DFT results

AlAsIn2Sb2 [P3m1] | DFT-PBEsol | volume 30.6 Å³/atom
S2ScTl [P63/mmc], under biaxial strain of +2.4% in the (10-10) plane | DFT-PBE | lowest optical phonon at the zone centre (negative if imaginary) 26.49 cm⁻¹ | mean electronic relative permittivity 8.524 | long-wavelength refractive index (mean over directions) 2.920
CoNi2Cu2 [I4/mmm] | DFT-r2SCAN | calculated band gap 0.00 eV
PdSi2Zr [Pmn21], uniaxial strain ε = +2% along [001] | DFT-PBEsol | lattice constant a 3.983 Å | lattice constant b 5.805 Å | lattice constant c 5.378 Å | density 6.780 g/cm³ | mean distance to the nearest neighbour 2.553 Å | shortest distance from Si to its first shell of neighbours 2.482 Å
Ge2SSe [P21/m], under biaxial strain of +1.2% in the (001) plane | DFT (LDA) | volume 20.8 Å³/atom
Au3Pd5Sn8 [Pm] | LDA+SOC (remark: doubtful: it includes the strain energy of another functional's geometry) | formation energy -0.42 eV/atom
rutile magnesium fluoride, ε_biax = +3% in the (001) plane, all other strains zero | DFT-PBE | lowest optical phonon at the zone centre (negative if imaginary) 109.2 cm⁻¹ | mean electronic relative permittivity 1.959 [observed: unstrained MgF2 (rutile, P42/mnm): electronic permittivity = 1.91]
BaO6PbSn2 [Amm2], under biaxial strain of +1% in the (001) plane | DFT-r2SCAN (remark: doubtful) | hole mass (harmonic mean over directions) 1.449 m_e
C3NbTaTi [P-3m1] | SevenNet-0 (machine-learned potential) | volume 11.0 Å³/atom
CoGe2NiPd2Si2 [Pm] | DFT-PBE | formation energy -0.38 eV/atom
YNbO4 [P21], -2% biaxial strain in the (001) plane | DFT-r2SCAN | lattice constant a 5.090 Å | lattice constant b 5.090 Å | lattice constant c 5.459 Å | density 5.812 g/cm³ | mean distance to the nearest neighbour 2.012 Å | shortest distance from O to its first shell of neighbours 1.903 Å [observed: unstrained YNbO4 (β-fergusonite, C2/c): density = 5.57 g/cm³ (calculated from cell)]
Ag2IPPb [P3m1] | rev-vdW-DF2 | calculated band gap 0.60 eV
Co5Ge2Si3 [C2/m] | DFT-r2SCAN (remark: doubtful: it relaxed to a cell whose proportions differ from the given one's by over 8%) | volume 11.2 Å³/atom
AgF6TiTl2 [Fm-3m], under biaxial strain of +1% in the (001) plane | DFT-PBE (remark: doubtful) | density of states within about 0.2 eV of the Fermi level 0.646 states/eV per atom
Zr2NbN3 [Immm], -1.2% biaxial strain in the (001) plane | DFT-PBE | density of states within about 0.2 eV of the Fermi level 0.347 states/eV per atom | energy relative to the unstrained cell 5.208 meV/atom | mean in-plane stress, positive in tension -6.033 GPa
Co7Fe8Ni [P4/mmm] | DFT-PBEsol | magnetic moment 2.23 μB/atom